Simulation summary

DFT (r2SCAN) predicts that WCaN3 (C2/m) has a density of 6.10 g/cm³, an energy above competing phases of 104 meV/atom and a cohesive energy of 5.68 eV/atom.
G₀W₀@r2SCAN predicts that MgAl2GeN4 (I-42m) has a complexity factor of the holes by G0W0 of 4.3, a hole mass by G0W0, in the lightest direction of 1.71 mₑ, a hole mass by G0W0, in the heaviest direction of 1.81 mₑ, an assured complexity factor of the holes by G0W0 of 2.5 and an assured density-of-states mass of the holes by G0W0 of 3.26 mₑ.
DFT (r2SCAN) predicts that Ag2MgSr (Pna21) has a formation energy of -0.23 eV/atom.
DFT (r2SCAN) predicts that the (11-1) surface of Sc8OsPt2 (C2/m) has a surface energy of 1.38 J/m2.
DFT (r2SCAN) predicts that Zr3HfN4 (01-15) (R-3m) has a work function of 2.84 eV.
r2SCAN+rVV10 gives InTeCl (P21/c) a bulk modulus of 18 GPa.
Boltzmann equation in the hybrid HSE06, with Nb's mass set to 184 predicts that NbCuO3F (P-1) (temperature: 300, mass of: Nb, mass: 184.0) (remark: without scattering by spins) has a lattice thermal conductivity along b at 300 K by the Boltzmann equation in HSE06, with one element's mass changed of 4.21 W/(m K) and a lattice thermal conductivity along c at 300 K by the Boltzmann equation in HSE06, with one element's mass changed of 5.82 W/(m K).
DFT (r2SCAN) predicts that Al2Co3Si (P-3m1) has a density of 6.53 g/cm³, an energy above competing phases of 3 meV/atom, a cohesive energy of 4.86 eV/atom and a states at Fermi level of 0.32 per eV per atom.
r2SCAN+rVV10 gives GeSbTe3 (R-3) a magnetic moment of 0.00 μB/atom.
HSE06 with independent particles, at long wavelengths predicts that CuNd2KS4 (Cmcm) has a long-wave birefringence by independent particles on HSE06's bands of 0.106 and a long-wave refractive index by independent particles on HSE06's bands of 2.32.
r2SCAN, from the Fermi surface gives Cu3Li2Ge (R-3m) a mean plasma frequency of 6.07 eV.
r2SCANh gives Nb2O3 (C2/c) a density of 6.93 g/cm³ and an energy above competing phases of 44 meV/atom.
r2SCAN+rVV10 predicts that Au2Mg (I4/mmm) has a calculated band gap of 0.00 eV.
DFT (r2SCAN) gives Cu9Ni2Y3 (Immm) a shear modulus of 40 GPa and a Young's modulus of 108 GPa.
r2SCAN+rVV10 gives In4Ba3O9 (01-12) (R32) a surface energy of 1.01 J/m2.
Boltzmann equation in r2SCAN+U predicts that Mg3Cr2O7 (Cmc21) (remark: without scattering by spins) has a ratio of the best direction's lattice thermal conductivity to the worst's at 300 K by the Boltzmann equation in r2SCAN+U of 1.17, a lattice thermal conductivity in its worst direction at 300 K by the Boltzmann equation in r2SCAN+U of 4.73 W/(m K) and a mean lattice thermal conductivity in r2SCAN+U at 300 K of 5.24 W/(m K).